Calculated properties

Crystal & Case & Theory & Remark & ¹⁷O isotropic hyperfine coupling constant [MHz] & Anisotropic ¹⁷O hyperfine coupling constant b (A∥ = a + 2b) [MHz] & ¹⁷O quadrupolar coupling constant C$_Q$ [MHz] & Asymmetry of the EFG tensor & N↑ − N↓ in the atom's Voronoi cell [electrons] & s contribution to the site's PAW-sphere spin magnetisation [electrons] \\
\hline
α-quartz O$_2$Si & oxygen-site phosphorus ($\mathrm{P_{O}}$), charge +1, spin 1, about C1 symmetry, nucleus: O with 2 Si at 1.59 to 1.64 Å, 3.09 Å from the atom with the most spin & HSE06 & the ground state is unsure & -9.48 & -3.64 & -5.22 & 0.02 & 0.047 & 0.002 \\
monoclinic HfO$_2$ & hafnium-site chromium ($\mathrm{Cr_{Hf}}$), charge -1, spin 3/2, about C1 symmetry, nucleus: O with 1 Cr at 2.04 Å and 2 Hf at 2.05 to 2.12 Å, 2.04 Å from the atom with the most spin & HSE06 & - & 3.77 & 1.28 & -2.67 & 0.45 & 0.011 & -0.002 \\